PET-OMAD-S (machine-learned potential) run on Hg8Ag [I4/mmm] (remark: doubtful: it relaxed to a cell whose proportions differ from the given one's by over 8%) finished: C11 = 34.65 GPa, C12 = 55.52 GPa, C13 = 41.77 GPa, C33 = 49.32 GPa, C44 = -10.05 GPa
PET-OMat-S (machine-learned potential) run on Pb4ZnS2Se3 [R-3m] (remark: doubtful: the cell is unstable against strain in DFT) finished: C11 = 44.45 GPa, C12 = 67.56 GPa, C13 = 41.33 GPa, C33 = 79.78 GPa, C44 = 14.62 GPa
r2SCAN meta-GGA run on AgCl3 [R-3m, #166] finished: C11 = 28.23 GPa, C12 = 19.94 GPa, C13 = 35.85 GPa, C33 = 107.9 GPa, C44 = -3.71 GPa
N12 run on Tl2MnF4 [I4/mmm, #139] (remark: doubtful: the cell is unstable against strain in DFT) finished: C11 = 76.30 GPa, C12 = 30.42 GPa, C13 = 31.83 GPa, C33 = 62.98 GPa, C44 = -8.34 GPa
DFT (PBEsol) run on Hf5Ta [P-62m, #189] (remark: doubtful: the cell is unstable against strain in DFT) finished: C11 = 117.6 GPa, C12 = 158.4 GPa, C13 = 85.71 GPa, C33 = 222.2 GPa, C44 = 32.25 GPa
DFT (PBEsol) run on Y2BiS2 [I4/mmm, #139] (remark: doubtful: the cell is unstable against strain in DFT) finished: C11 = 41.27 GPa, C12 = 57.48 GPa, C13 = 26.50 GPa, C33 = 57.29 GPa, C44 = -4.94 GPa
PET-OMat-S+D3(BJ) (machine-learned potential) run on MoF6 [Im-3m], at 6 GPa finished: C11 = 144.8 GPa, C12 = 11.17 GPa, C44 = -11.63 GPa
PET-OMAD-S (machine-learned potential) run on Ga2AlP2As [I4/mmm, #139], with the lattice vectors of In2AlP2As finished: C11 = 78.95 GPa, C12 = 40.30 GPa, C13 = 21.07 GPa, C33 = 99.17 GPa, C44 = -1.29 GPa
r2SCAN meta-GGA run on HfMnRhFe [F-43m, #216] (remark: doubtful: the cell is unstable against strain in DFT) finished: C11 = 87.47 GPa, C12 = 137.2 GPa, C44 = 6.44 GPa
DFT (PBEsol) run on Fe3CoPdIr [P3m1, #156] finished: C11 = 281.7 GPa, C12 = 161.5 GPa, C13 = 132.1 GPa, C33 = 376.8 GPa, C44 = 45.98 GPa, Hill-averaged Poisson ratio = 0.419
PET-OMAD-S (machine-learned potential) run on RuPt [Pm-3m, #221], with the lattice vectors of RuAl finished: C11 = 235.9 GPa, C12 = 543.8 GPa, C44 = 288.8 GPa
PET-OMAD-S+D3(BJ) (machine-learned potential) run on HfMo2Se8 [P-3m1, #164] (remark: doubtful: it relaxed to a cell whose proportions differ from the given one's by over 8%) finished: C11 = 52.87 GPa, C12 = 72.18 GPa, C13 = 24.89 GPa, C33 = 26.96 GPa, C44 = 9.73 GPa